Simulation summary

[DFT-PBEsol] rutile ZnF2 (P42/mnm), -1.5% uniaxial strain along [001] (remark: doubtful): hole mass (harmonic mean over directions) = 1.684 m_e
[SevenNet-0 (machine-learned potential)] cubic Pt (Fm-3m): bulk modulus = 251 GPa [measured: bulk modulus 276.4 GPa (300 K, Vinet fit, shock compression)]